Simulation summary

According to DFT-PBEsol, the (111) surface plane of Al2Ti [Fm-3m, cubic] (7.1 Å film) (remark: doubtful: the cells may differ in a second way, such as a distortion that only some of them made, so their differences needn't come from the stated change) has a work function of 3.47 eV.
At the DFT-r2SCAN level, a lead-for-tin substitution (Pb_Sn) in δ-AuSn [P63/mmc, hexagonal] (1 in 16) (remark: doubtful) shows a density of states within about 0.4 eV of the Fermi level of 0.306 states/eV per atom.
At the rev-vdW-DF2 level, a neutral tungsten antisite on the tellurium site (W_Te) (next to 3 Cr) in WCrTe4 [P-6m2, hexagonal] (24-atom cell) shows a mean outward shift of the defect site's first shell of neighbours of 0.072 Å and a largest shift of a host atom of 0.144 Å.
At the DFT-PBE level, the (010) surface plane of PtCuAl [Ima2, orthorhombic] (9.8 Å film) shows a mean distance to the nearest neighbour of 2.434 Å, a distance between the film's outermost nuclei of 8.197 Å and a shortest distance between two atoms of 2.293 Å.